Calculated properties

LAK on r2SCAN geometries run on a-InGaZnO4 cooled at a rate of 3 × 10¹² K/s, Ga atom (bonded to 5 O; 2.85 Å from the defect) at an O vacancy holding two H (charge +2; as one H on metal and a hydroxyl; the missing O was bonded to 1 In, 1 Ga and 2 Zn; nearest metals Ga at 1.9 Å, Zn at 2.1 Å, Zn at 2.5 Å, In at 2.6 Å and Ga at 3.5 Å) (remark: such values missed their lab check; a learned potential made the glass; includes a lasting rearrangement of the glass) finished: C_Q(⁷¹Ga) = 20.7 MHz